First-principles data

Al substituting for Ni at the (111) twin boundary in MnP-type NiSi (0.88 solute atoms per nm²) was studied in PBEsol + Landauer transport (remark: the same calculation in r2SCAN missed its lab check on pure metals' clean boundaries; may not be converged), where its increase in resistance-area product over the clean boundary equals -0.040 fΩ m², its resistance-area product equals 1.43 fΩ m², its mean electron reflectivity equals 47.1 % and its ballistic Landauer conductance per unit area equals 0.3290 ×10¹⁵ S/m².
Within LAK + Landauer transport, titanium occupying aluminum sites at a Σ7 (321)/[-111] symmetrical tilt boundary in RuAl with the CsCl structure (1.0 solute atoms/nm²) (remark: the same calculation in r2SCAN missed its lab check on pure metals' clean boundaries; the solute hardly binds there; the solute's site lies off the boundary plane; may not be converged) is found to have an increase in resistance-area product over the clean boundary of 0.16 fΩ m², a resistance-area product of 1.34 fΩ m², a mean electron reflectivity of 64.7 % and a ballistic Landauer conductance per unit area of 0.4814 ×10¹⁵ S/m².
N at the Σ5 symmetric tilt GB in bcc W with boundary plane (310) and tilt axis [001] (interstitial impurity, 3.15 impurity atoms per nm²) was studied in PBEsol+SOC + Landauer transport (remark: the same calculation in r2SCAN missed its lab check on pure metals' clean boundaries; the solute changed the boundary's structure; may not be converged), where its increase in resistance-area product over the clean boundary equals 0.14 fΩ m², its resistance-area product equals 1.38 fΩ m², its mean electron reflectivity equals 52.7 % and its ballistic Landauer conductance per unit area equals 0.3815 ×10¹⁵ S/m².
Within PBEsol + Landauer transport, Mn at the Σ9 (114)[1-10] symmetric tilt grain boundary in fcc Ir (substituting for Ir, 3.19 solute atoms per nm²) (remark: the same calculation in r2SCAN missed its lab check on pure metals' clean boundaries; a lower structure may exist; what a magnetic solute adds depends strongly on the functional; may not be converged) is found to have an increase in resistance-area product over the clean boundary of 0.082 fΩ m², a resistance-area product of 0.625 fΩ m², a mean electron reflectivity of 56.3 % and a ballistic Landauer conductance per unit area of 0.9013 ×10¹⁵ S/m².
W at the Σ17 (530)[001] symmetric tilt grain boundary in bcc Mo (substituting for Mo, 1.15 solute atoms per nm²) was studied in PBEsol + Landauer transport (remark: the same calculation in r2SCAN missed its lab check on pure metals' clean boundaries; the solute hardly binds there; the solute's site lies off the boundary plane; may not be converged), where its increase in resistance-area product over the clean boundary equals 0.007 fΩ m², its resistance-area product equals 0.819 fΩ m², its mean electron reflectivity equals 50.3 % and its ballistic Landauer conductance per unit area equals 0.6146 ×10¹⁵ S/m².
Within PBEsol + Landauer transport, Co substituting for Ti at the (113) twin boundary in C54 TiSi2 (1.4 solute atoms per nm², with a the shortest axis and c the longest) (remark: the same calculation in r2SCAN missed its lab check on pure metals' clean boundaries; may not be converged) is found to have an increase in resistance-area product over the clean boundary of 0.21 fΩ m², a resistance-area product of 1.87 fΩ m², a mean electron reflectivity of 52.9 % and a ballistic Landauer conductance per unit area of 0.2829 ×10¹⁵ S/m².
Ti at the Co site of the Σ9 (221) symmetric tilt grain boundary about [1-10] in fluorite CoSi2 (2.36 solute atoms/nm²) was studied in LAK + Landauer transport (remark: the same calculation in r2SCAN missed its lab check on pure metals' clean boundaries; the solute changed the boundary's structure; may not be converged), where its increase in resistance-area product over the clean boundary equals 0.4 fΩ m², its resistance-area product equals 2.45 fΩ m², its mean electron reflectivity equals 66.4 % and its ballistic Landauer conductance per unit area equals 0.2709 ×10¹⁵ S/m².
Ni at the Σ17 (410)[001] symmetric tilt grain boundary in fcc Cu (substituting for Cu, 1.26 solute atoms per nm²) was studied in r2SCAN + Landauer transport (remark: this method missed its lab check on pure metals' clean boundaries; the solute hardly binds there; the solute's site lies off the boundary plane; may not be converged), where its increase in resistance-area product over the clean boundary equals 0.019 fΩ m², its resistance-area product equals 0.148 fΩ m², its mean electron reflectivity equals 14.4 % and its ballistic Landauer conductance per unit area equals 0.9722 ×10¹⁵ S/m².
Within PBEsol + Landauer transport, Mg at the Σ19 (331)[1-10] symmetric tilt grain boundary in fcc Al (substitutional at Al site, 1.15 solute atoms/nm²) (remark: the same calculation in r2SCAN missed its lab check on pure metals' clean boundaries; may not be converged) is found to have an increase in resistance-area product over the clean boundary of 0.022 fΩ m², a resistance-area product of 0.361 fΩ m², a mean electron reflectivity of 34.4 % and a ballistic Landauer conductance per unit area of 0.9545 ×10¹⁵ S/m².
Within LAK + Landauer transport, Sn at the (20-21)[1-210] symmetric tilt grain boundary in hcp Ru (substituting for Ru, 1.39 solute atoms per nm²) (remark: the same calculation in r2SCAN missed its lab check on pure metals' clean boundaries; may not be converged) is found to have an increase in resistance-area product over the clean boundary of 0.105 fΩ m², a resistance-area product of 0.571 fΩ m², a mean electron reflectivity of 46.2 % and a ballistic Landauer conductance per unit area of 0.8099 ×10¹⁵ S/m².
Within r2SCAN + Landauer transport, NiAl (CsCl structure) Σ3 (111)[1-10] STGB containing Sn substituted for Al (3.52 solute atoms/nm²) (remark: this method missed its lab check on pure metals' clean boundaries; may not be converged) is found to have an increase in resistance-area product over the clean boundary of 0.002 fΩ m², a resistance-area product of 0.702 fΩ m², a mean electron reflectivity of 43.1 % and a ballistic Landauer conductance per unit area of 0.6144 ×10¹⁵ S/m².
Within PBEsol + Landauer transport, Al substituting for Cu at the Σ5 (310)[001] symmetric tilt grain boundary in θ-CuAl2 (2.2 solute atoms/nm²) (remark: the same calculation in r2SCAN missed its lab check on pure metals' clean boundaries; may include another fault beside the boundary; the solute hardly binds there; the solute's site lies off the boundary plane; may not be converged) is found to have an increase in resistance-area product over the clean boundary of 0.092 fΩ m², a resistance-area product of 0.539 fΩ m², a mean electron reflectivity of 34.0 % and a ballistic Landauer conductance per unit area of 0.6312 ×10¹⁵ S/m².